DFT results

| Compound | System | Theory | Remark | Result |
|---|---|---|---|---|
| ZrO2 in the tetragonal P42/nmc structure with Nd replacing 18.8% of the cations, charge-balanced by vacancies on 4.69% of the O sites | σ = 0, single SQS configuration, Zr26Nd6O61 | PBEsol | not checked against measurements; the tetragonal cell is distorted, and is tetragonal only on average; nearer to cubic than to tetragonal | shortest edge of the pseudocubic cell 5.164 Å; middle edge of the pseudocubic cell 5.172 Å; longest edge of the pseudocubic cell 5.180 Å |
| OH-terminated amorphous Al2O3 (7.2 OH nm⁻²) | reaction CH3O3S* + H2 → MeSO3H + H* at a full inhibitor layer of methanesulfonic acid (bound by MeSO3H + OH* → CH3SO3* + H2O; 3.6 per nm²), 1.11 nm² supercell | r²SCAN+rVV10 | one patch of a glass that a learned potential made; the reference surface relaxed to a lower form; the slab has a lower form | H-O distance at the transition state (a bond that the reaction forms) 1.19 Å; H-Al distance at the transition state (a bond that the reaction forms) 1.70 Å; H-H distance at the transition state (a bond that the reaction breaks) 0.99 Å; O-Al distance at the transition state (a bond that the reaction breaks) 2.56 Å; lower bound on the transition state's imaginary frequency 257 cm-1; zero-point correction to the transition-state energy (relative to the separated reactants) 0.11 eV |
| reactant complex of the gas-phase oxygen transfer Rh(acac)(CO) + N2O → RhO(acac)(CO) + N2 | singlet; acac: acetylacetonate | PBE0-D3(BJ)//ωB97X-D3(BJ) | not checked against measurements | enthalpy at 298 K relative to the separated reactants -101.0 kJ/mol |
| ZrO2 (polar orthorhombic, Pca2_1) co-doped with La on 3.12% and Gd on 3.12% of cation sites, with charge-compensating vacancies on 1.56% of the O sublattice | σ = 0, Zr30LaGdO63 SQS (one configuration), homogeneous P reversal through Pbcm, O anions traversing the metal planes | HSE06 on r²SCAN+rVV10 geometries | not checked against measurements | switching barrier 151.0 meV per formula unit |
| unsupported 6-cation-layer HfO2 (101) slab cleaved from the tetragonal P42/nmc phase | indexed on a 3.6 × 3.6 × 5.2 Å cell, bare, doped with 1 Al for Hf and 1 interstitial H per 45 Å² cell, dopants in the outermost cation layer | PBEsol on r²SCAN+rVV10 geometries | not checked against measurements; includes the doped film's leaving its phase | solution energy (taking up corundum and H2O and giving off monoclinic HfO2) -0.975 eV per Al; change on doping in the vacuum-level step (face near the dopants minus far face) -2.56 eV |
| amorphous SiO2 | reaction Si-O + HCl → Si-Cl + H-O of one molecule with one Si-O bond, at one 1.62 Å bond picked as typical, with the attacked Si bonded to 4 O, and the leaving O to 2 Si at an angle of 142° to the bond | r²SCAN on r²SCAN+rVV10 geometries | barely checked against measurements; a learned potential made the glass; probably about 0.2 eV too low, to judge by coupled cluster on molecules | transition-state energy (relative to the free gas and the empty glass) 1.95 eV; activation barrier (from the molecule's lowest state beside the bond) 2.05 eV |
| bare tungsten(110) | reaction [C5H7O2]* + Mo(NtBu)2(NMe2)2 → NMe2* + [C5H7O2]Mo(NtBu)2(NMe2)* (Mo(NtBu)2(NMe2)2 = bis(tert-butylimido)bis(dimethylamido)molybdenum) at a full inhibitor layer of acetylacetone (enol) (bound by Hacac → C5H7O2* + ½ H2; 2.7 per nm²), 1.48 nm² supercell | rev-vdW-DF2//r²SCAN+rVV10 | not checked against measurements | reaction energy (from the separated reactants to the adsorbed products) 2.03 eV |
| C on N's site in a stack of monoclinic HfO2(010) between TiN(001) electrodes | in the electrode's outer plane at interface 1, at a site bonded to 5 Ti, 9.4×10¹³ per cm² | LAK | one site in one model; only its sign was checked against measurements | shift of the electron barrier (positive if the effective work function rises) 0.01 eV |
| o-Hf0.5Zr0.5O2(100) on a-Al2O3 | Al atom (bonded to 5 O at 1.80 to 1.93 Å; 0.8 Å into the amorphous Al2O3 from the interface) in a stack | HSE06 ΔSCF | atoms' shifts narrowly missed their lab check; one small model of the interface; the alloy is an ordered stand-in; the frozen core made Al's shifts 12% off in test molecules | core-level Al 2p binding-energy shift (relative to the mean line inside the amorphous Al2O3) -0.03 eV |
| a-InGaZnO4 (cooling rate 3 K/ps) | O atom (bonded to 1 In, 1 Ga and 2 Zn; 2.98 Å from the defect) at interstitial H (charge -1; as a hydroxyl; nearest metals Zn at 2.5 Å, Zn at 2.6 Å, Ga at 2.7 Å, Zn at 2.8 Å and Ga at 3.2 Å) | r2SCAN | not checked against measurements; a learned potential made the glass; metals trap two of the electrons, and in HSE06 such forms are almost never as stable as charge +1; includes a lasting rearrangement of the glass; without the cell's charged background, about 0.2 eV higher per unit of positive charge; with the core hole its sign may differ | initial-state O 1s binding-energy shift (relative to its element's mean in the defect-free film) 0.18 eV; initial-state O 1s binding-energy shift (relative to the same atom without the defect) -0.11 eV |
| Si–O bond scission in aqueous Si(OSiH3)3-OSiH3, a molecular model of SiO2, by H2O with the aid of H3PO4 | 3 more waters included explicitly, 1 mol dm⁻³ etchant, proceeds directly with no adduct | ωB97M-V/SMD//B3LYP-D4 | this method missed its lab check; the change with temperature is unreliable | Gibbs energy barrier at 80 °C (largest rise from the reactants or any minimum reached first) 112.7 kJ/mol; log10 of the Eyring rate per bond in s⁻¹ (80 °C, 1 mol/L of etchant) -3.8; Gibbs energy barrier at 160 °C (largest rise from the reactants or any minimum reached first) 132.2 kJ/mol; log10 of the Eyring rate per bond in s⁻¹ (160 °C, 1 mol/L of etchant) -3.0 |
| a free-standing (001) film of 6 cation layers cut from polar orthorhombic (Pca21) HfO2 | polar axis c, 1×2 cell, with 1 × (O²⁻ added on the positive face and O²⁻ taken off on the negative face) per 52 Å² cell | r²SCAN+rVV10 | not checked against measurements | mean cation Bader charge in cation layer 1 (counted from the polarization's positive face) 2.57 e; mean cation Bader charge in cation layer 2 (counted from the polarization's positive face) 2.65 e; mean cation Bader charge in cation layer 3 (counted from the polarization's positive face) 2.66 e; mean cation Bader charge in cation layer 4 (counted from the polarization's positive face) 2.66 e; mean cation Bader charge in cation layer 5 (counted from the polarization's positive face) 2.65 e; mean cation Bader charge in cation layer 6 (counted from the polarization's positive face) 2.56 e |
| gaseous PbCl4 | name: lead tetrachloride | ωB97M-V//ωB97X-D3(BJ) | - | Cl 3p share of the extra electron's orbital in the relaxed anion 64 %; Pb 6s share of the extra electron's orbital in the relaxed anion 33 %; root-mean-square radius of the extra electron's orbital in the relaxed anion 2.5 Å |
| the gas-phase dissociation n-C3F7OCF=CF2 → n-C3F7 + CF2CFO | parent molecule: perfluoro(propyl vinyl ether) | ωB97M-V//ωB97X-D3(BJ) | not checked against measurements | bond dissociation energy at 0 K 2.17 eV |
| amorphous In-Ga-Zn oxide (In:Ga:Zn = 4:2:3) | Zn atom (bonded to 4 O; to 5 O without the defect; 2.34 Å from the defect) at an O vacancy (charge +2; the missing O was bonded to 1 In, 1 Ga and 2 Zn; nearest metals Zn at 2.3 Å, Zn at 2.3 Å, Ga at 2.9 Å, Ga at 3.2 Å and In at 3.7 Å) | HSE06 on r²SCAN geometries | such values missed their lab check; a learned potential made the glass; includes a lasting rearrangement of the glass | quadrupole coupling C_Q of ⁶⁷Zn 33.6 MHz |
| extra H atom at an interstitial site near the amorphous ZrO2/amorphous SiO2 interface | distance to interface 1 = 0.8 Å, in a-SiO2, CN(O) = 1 at q = +1, CN(Zr) = 1 at q = -1 | r2SCAN | one site in one model; a metastable level in HSE06; the H stays a proton, with its electrons on the stack's own atoms; not converged with the cell's size; its depth differs with its charge; the same calculation in HSE06 missed its lab check | transition level above valence band of amorphous ZrO2 (+1/0) 3.73 eV |
| polar orthorhombic (Pca21) ZrO2 with S on 6.25% of the anion sites | Zr32O60S4 cell at its equilibrium lattice parameters | r²SCAN+rVV10 | - | mean Bader charge of Zr 2.65 e; mean Bader charge of O -1.34 e; mean Bader charge of S -1.13 e |
| the gas-phase reaction SnMe3(NHiPr) → SnHMe3 + HN=CMe2 | - | transition-state theory on r²SCAN-D4//PBE0-D3(BJ) | not checked against measurements | log10 of the high-pressure rate constant in s⁻¹ (200 °C) -10.9; log10 of the high-pressure rate constant in s⁻¹ (300 °C) -6.6; log10 of the high-pressure rate constant in s⁻¹ (400 °C) -3.6 |
| polar orthorhombic (Pca21) ZrO2 with La on 12.5% of the cation sites, Ge on 6.25% of the cation sites and compensating vacancies on 3.12% of the O sites | stress-free, one quasi-random Zr26La4Ge2O62 cell | r²SCAN+rVV10 | the polar phase is strongly distorted; a more distorted form of the stress-free polar phase is lower | mean static permittivity (at fixed strain) 26.8; static permittivity along the long axis a (at fixed strain) 22.4; static permittivity along b (at fixed strain) 27.8; static permittivity along the polar axis c (at fixed strain) 30.2 |
| one copper atom incorporated on the zirconium sublattice of ZrSi2 at 1.1 Å below the silicon-terminated (021) face | axes c < a < b | rev-vdW-DF2 | this method missed its lab check on pure metals | substitution energy (Cu taken from solid Cu, Zr returned to solid Zr) 3.05 eV; segregation energy (from the like site 4.6 Å deep, negative if this site is favored) -0.83 eV |
| MFM capacitor at V = 0 (film: Pca21 Hf0.5Zr0.5O2 (001), both electrodes: TiN (111) with Ti termination) | 8 cation planes thick, ordered alloy, at -1% biaxial strain, rock-salt TiN strained to fit the film, abrupt single-domain model, polarization counted from cubic fluorite | RPBE on r²SCAN+rVV10 geometries | not checked against measurements | out-of-plane electric field in the film (negative if it opposes the polarization) -0.5 MV/cm |
| PtCl on the Si-terminated PtSi(011) surface (axes b < a < c) | - | RPBE//rev-vdW-DF2 | the same calculation in rev-vdW-DF2 missed its lab check | formation energy (against Pt(s), HCl(g) and H2(g)) -0.84 eV |
| clean β-Si3N4(0001) surface | C atom (in C4H11NSi; bonded to 3 H and N; C-N 1.50 Å) of reacted SiMe3(NMe2) (split into C4H11NSi (on N and Si), H (on N) and CH3 (on Si)), surface coverage 0.67 nm⁻² | r²SCAN+rVV10 | the surface is metastable, as it has a lower form; other products may be lower | bond length C-H 1.09 Å; height above the adsorbate-free surface's top heavy atom 2.4 Å |
| gas-phase reaction Si(OiPr)4 + HF → SiF(OiPr)3 + iPrOH | - | transition-state theory on PBE0-D3(BJ) | not checked against measurements; the barrier from the reactants' complex may be much higher | log10 of the rate per molecule in s⁻¹ under 100 Pa of the co-reactant (200 °C) -3.3; log10 of the rate per molecule in s⁻¹ under 100 Pa of the co-reactant (300 °C) -2.3; log10 of the rate per molecule in s⁻¹ under 100 Pa of the co-reactant (400 °C) -1.5 |